First-principles data

compound; method; remark; result
In0.6875Al0.0625Ga0.25As/In0.5Al0.25Ga0.25As0.9375Sb0.0625 heterojunction on a (001) InP substrate; HSE06 with spin–orbit coupling; -; "electron barrier from the first layer into the second 0.253 eV; hole barrier from the first layer into the second 0.0543 eV; calculated first layer's gap 0.578 eV; calculated second layer's gap 0.886 eV"
In0.375Ga0.625As/In0.3125Ga0.6875As heterojunction on a (001) GaAs substrate; HSE06 with spin–orbit coupling; -; "electron barrier from the first layer into the second 0.0402 eV; hole barrier from the first layer into the second 0.0152 eV; calculated first layer's gap 0.823 eV; calculated second layer's gap 0.878 eV"
In0.125Al0.875As0.0625Sb0.9375/AlAs0.3125Sb0.6875 heterojunction on a (001) AlSb substrate; HSE06 with spin–orbit coupling; -; "electron barrier from the first layer into the second -0.288 eV; hole barrier from the first layer into the second 0.0926 eV; calculated first layer's gap 1.48 eV; calculated second layer's gap 1.28 eV"
In0.0625Ga0.9375Sb/In0.0625Al0.0625Ga0.875Sb heterojunction on a (001) InAs substrate; HSE06 with spin–orbit coupling; -; "electron barrier from the first layer into the second 0.0566 eV; hole barrier from the first layer into the second 0.0285 eV; calculated first layer's gap 0.516 eV; calculated second layer's gap 0.601 eV"
InSb/In0.75Al0.25Sb heterojunction on a (001) InSb substrate; HSE06 with spin–orbit coupling; -; "electron barrier from the first layer into the second 0.255 eV; hole barrier from the first layer into the second 0.0545 eV; calculated first layer's gap 0.0771 eV; calculated second layer's gap 0.387 eV"
Zn0.4375Cd0.5625Se/Zn0.25Mg0.75Se on Zn0.375Cd0.625Se(001); HSE06 with spin–orbit coupling; -; "electron barrier from the first layer into the second 0.811 eV; hole barrier from the first layer into the second 0.574 eV; calculated first layer's gap 1.67 eV; calculated second layer's gap 3.05 eV"
Al0.6875Ga0.3125P/Al0.3125Ga0.6875P heterojunction on a (110) GaP substrate; HSE06 with spin–orbit coupling; -; "electron barrier from the first layer into the second 0.231 eV; hole barrier from the first layer into the second -0.215 eV; calculated first layer's gap 2.19 eV; calculated second layer's gap 2.21 eV"
Al0.9375Ga0.0625As/Al0.5Ga0.5As0.75P0.25 on GaAs(001); HSE06 with spin–orbit coupling; -; "electron barrier from the first layer into the second 0.104 eV; hole barrier from the first layer into the second -0.173 eV; calculated first layer's gap 1.97 eV; calculated second layer's gap 1.90 eV"
Zn0.0625Cd0.9375Se/Hg0.1875Cd0.125Mg0.6875Se on Zn0.5625Cd0.4375Se(001); HSE06 with spin–orbit coupling; -; "electron barrier from the first layer into the second 0.471 eV; hole barrier from the first layer into the second 0.383 eV; calculated first layer's gap 1.34 eV; calculated second layer's gap 2.20 eV"
Si0.96875Ge0.03125/Si0.90625Ge0.09375 heterojunction on a (001) Si substrate; HSE06 with spin–orbit coupling; -; "electron barrier from the first layer into the second 0.0169 eV; hole barrier from the first layer into the second -0.0680 eV; calculated first layer's gap 1.10 eV; calculated second layer's gap 1.05 eV"
AlP0.5Sb0.5/In0.5625Al0.4375As on InAs0.5P0.5(001); HSE06 with spin–orbit coupling; -; "electron barrier from the first layer into the second -0.232 eV; hole barrier from the first layer into the second 0.104 eV; calculated first layer's gap 1.26 eV; calculated second layer's gap 1.14 eV"
Al0.25Ga0.75As0.8125Sb0.1875/Al0.25Ga0.75As0.5625Sb0.4375 heterojunction on a (001) GaAs substrate; HSE06 with spin–orbit coupling; -; "electron barrier from the first layer into the second 0.0928 eV; hole barrier from the first layer into the second -0.335 eV; calculated first layer's gap 1.37 eV; calculated second layer's gap 1.13 eV"
La0.5Bi0.5Al0.5Sc0.5O3/KNbO3 heterojunction on a (001) La0.5Bi0.5Al0.5Sc0.5O3 substrate; a dielectric-dependent hybrid with spin–orbit coupling; this method failed a lab check: barrier for electrons; electron barrier from the first layer into the second -1.73 eV
Al0.5Ga0.5Sb/In0.5Al0.5As heterojunction on a (001) In0.9375Al0.0625As substrate; HSE06 with spin–orbit coupling; -; "electron barrier from the first layer into the second -0.674 eV; hole barrier from the first layer into the second 0.590 eV; calculated first layer's gap 1.17 eV; calculated second layer's gap 1.08 eV"
PbSnO3/Sr0.5Ca0.5SnO3 heterojunction on a (001) Sr0.5Ca0.5SnO3 substrate; a dielectric-dependent hybrid with spin–orbit coupling; this method failed a lab check: barrier for electrons; electron barrier from the first layer into the second 0.312 eV
Si0.28125Ge0.71875/Si0.65625Ge0.3125Sn0.03125 heterojunction on a (001) Ge substrate; HSE06 with spin–orbit coupling; -; "electron barrier from the first layer into the second -0.323 eV; hole barrier from the first layer into the second 0.184 eV; calculated first layer's gap 0.774 eV; calculated second layer's gap 0.636 eV"